{"compound": "V4AuSiC2", "space_group": "P-6m2", "system": "neutral vanadium on the gold site, 32-atom cell", "method": "HISS", "density of states within about 0.4 eV of the Fermi level [states/eV per atom]": 0.439}
{"compound": "La3BiSe2", "space_group": "P-3m1", "system": "Te_Se defect, 1 in 8", "method": "WC", "density of states within about 0.4 eV of the Fermi level [states/eV per atom]": 0.523}
{"compound": "CaC6", "space_group": "P63/mmc", "system": "neutral Ca_i defect, 42-atom cell", "method": "optB88-vdW", "remark": "doubtful: the cell, or its vacuum, may be too small for this result", "density of states within about 0.4 eV of the Fermi level [states/eV per atom]": 0.189}
{"compound": "Pt5PdZn2", "space_group": "Pbam", "system": "Cu substituting for Zn, 1 in 8", "method": "HSE06", "density of states within about 0.4 eV of the Fermi level [states/eV per atom]": 0.653}